Calculated properties

Ir6Zn5Ge (Cmmm, no. 65) | r2SCAN meta-GGA | permittivity at 633 nm (ε1): 2.3 | permittivity at 633 nm (ε2): 11
RbKNaH3 (P21/m) | r2SCAN meta-GGA | mean Bader charge (Rb): 0.77 e | mean Bader charge (K): 0.78 e | mean Bader charge (Na): 0.82 e | mean Bader charge (H): -0.79 e